CCSD(T)//ωB97X-D3(BJ) run on gas-phase dissociative attachment (e + PdO(OH) → OH + PdO⁻) (remark: not checked against measurements) finished: thermochemical threshold energy at 0 K = 1.03 eV
PBE0-D3(BJ)//ωB97X-D3(BJ) run on gas-phase ion-pair formation e⁻ + SnMe3(OPh) → SnMe2(OPh)⁺ (rearranged) + CH3⁻ + e⁻ (remark: not checked against measurements) finished: thermochemical threshold energy at 0 K = 9.38 eV
ωB97M-V//ωB97X-D3(BJ) run on dissociative ionization channel Al(allyl)(g) + e⁻ → Al(g) + allyl⁺(g) + 2 e⁻ (remark: not checked against measurements) finished: thermochemical threshold energy at 0 K = 10.76 eV
CCSD(T)//ωB97X-D3(BJ) run on the gas-phase dissociative electron attachment e⁻ + HfBr4 → HfBr3 + Br⁻ (remark: not checked against measurements) finished: thermochemical threshold energy at 0 K = 1.24 eV
B2GP-PLYP-D3(BJ)//ωB97X-D3(BJ) run on gas-phase dissociative electron attachment e⁻ + AlH2(iBu) → AlH(iBu) + H⁻ (remark: not checked against measurements) finished: thermochemical threshold energy at 0 K = 2.99 eV
PBE0-D3(BJ)//ωB97X-D3(BJ) run on gas-phase ion-pair formation e⁻ + MoCp2Me → MoCpMe⁺ + Cp⁻ + e⁻ (remark: not checked against measurements) finished: thermochemical threshold energy at 0 K = 8.39 eV
ωB97M-V//ωB97X-D3(BJ) run on gas-phase EI fragmentation SnF2Br2 + e⁻ → [SnF2Br]⁺ + Br + 2e⁻ (remark: not checked against measurements) finished: thermochemical threshold energy at 0 K = 12.23 eV
r2SCAN-D4//ωB97X-D3(BJ) run on dissociation of an isolated AlCl3(AsH3) molecule into AlCl2(AsH3) and Cl⁻ upon capture of a free electron (remark: not checked against measurements) finished: thermochemical threshold energy at 0 K = 1.48 eV
PBE0-D3(BJ)//ωB97X-D3(BJ) run on the gas-phase dissociative electron attachment e⁻ + InH2(tBu) → InH2 + tBu⁻ (remark: not checked against measurements) finished: thermochemical threshold energy at 0 K = 2.28 eV
ωB97M-V//ωB97X-D3(BJ) run on the gas-phase dissociative ionization e⁻ + RuBr2(CO)3 → RuBr2(CO)2 + CO⁺ + 2 e⁻ (remark: not checked against measurements) finished: thermochemical threshold energy at 0 K = 15.43 eV
B2GP-PLYP-D3(BJ)//ωB97X-D3(BJ) run on polar dissociation of an isolated NbH5 molecule by electron impact to isomerized NbH4⁺ and H⁻ (remark: not checked against measurements) finished: thermochemical threshold energy at 0 K = 9.46 eV
ωB97M-V//ωB97X-D3(BJ) run on gas-phase dissociative ionization e⁻ + ZrCl(OMe)2 → Zr(OMe)2⁺ + Cl + 2 e⁻ (remark: not checked against measurements) finished: thermochemical threshold energy at 0 K = 11.22 eV
CCSD(T)//ωB97X-D3(BJ) run on the gas-phase dissociative electron attachment e⁻ + CF3CH2I → CH2ICF2⁻ (as loosely held pieces) + F, parent molecule: 1,1,1-trifluoro-2-iodoethane (remark: not checked against measurements) finished: thermochemical threshold energy at 0 K = 1.67 eV
B2GP-PLYP-D3(BJ)//ωB97X-D3(BJ) run on the gas-phase dissociative electron attachment e⁻ + Hf(EtCp)(NMe2)3 → Hf(NMe2)3⁻ + EtCp (remark: not checked against measurements) finished: thermochemical threshold energy at 0 K = 4.30 eV
CCSD(T)//ωB97X-D3(BJ) run on Zn(OH)⁻ formation by electron attachment to gas-phase ZnCl(OH) with loss of a neutral chlorine atom (remark: not checked against measurements) finished: thermochemical threshold energy at 0 K = 2.99 eV
B2GP-PLYP-D3(BJ)//ωB97X-D3(BJ) run on gas-phase EI fragmentation pathway MoClBr2 + e⁻ → MoClBr + Br⁺ + 2e⁻ (remark: not checked against measurements) finished: thermochemical threshold energy at 0 K = 15.09 eV
CCSD(T)//ωB97X-D3(BJ) run on gas-phase dissociative electron attachment e⁻ + GeH2(OMe)2 → GeH(OMe)2⁻ + H (remark: not checked against measurements) finished: thermochemical threshold energy at 0 K = 1.45 eV
ωB97M-V//ωB97X-D3(BJ) run on gas-phase ion-pair formation e⁻ + SiH3Et → SiH3⁻ + C2H5⁺ + e⁻ (remark: not checked against measurements) finished: thermochemical threshold energy at 0 K = 10.17 eV
r2SCAN-D4//ωB97X-D3(BJ) run on gas-phase ion-pair formation e⁻ + Ta(O)H(OiPr)2 → TaH(OiPr)2⁺ + O⁻ + e⁻ (remark: not checked against measurements) finished: thermochemical threshold energy at 0 K = 12.88 eV
r2SCAN-D4//ωB97X-D3(BJ) run on the gas-phase dissociative ionization e⁻ + Si(CH2SiMe3)F3 → SiF3 + CH2SiMe3⁺ (rearranged) + 2 e⁻ (remark: not checked against measurements) finished: thermochemical threshold energy at 0 K = 10.67 eV
B2GP-PLYP-D3(BJ)//ωB97X-D3(BJ) run on the gas-phase dissociative electron attachment e⁻ + InPhCl2 → InPhCl⁻ + Cl (remark: not checked against measurements) finished: thermochemical threshold energy at 0 K = 1.47 eV
CCSD(T)//ωB97X-D3(BJ) run on the gas-phase ion-pair formation e⁻ + MoH2F2 → MoH2F⁺ (rearranged) + F⁻ + e⁻ (remark: not checked against measurements; a ground state's spin is unsure) finished: thermochemical threshold energy at 0 K = 10.18 eV
ωB97M-V//ωB97X-D3(BJ) run on the gas-phase dissociative ionization e⁻ + Al(nPr)Cl2 → Al(nPr)Cl + Cl⁺ + 2 e⁻ (remark: not checked against measurements) finished: thermochemical threshold energy at 0 K = 18.15 eV
CCSD(T)//ωB97X-D3(BJ) run on gas-phase ion-pair formation e⁻ + TiF(NMe2) → TiF⁺ + NMe2⁻ + e⁻ (remark: not checked against measurements) finished: thermochemical threshold energy at 0 K = 10.21 eV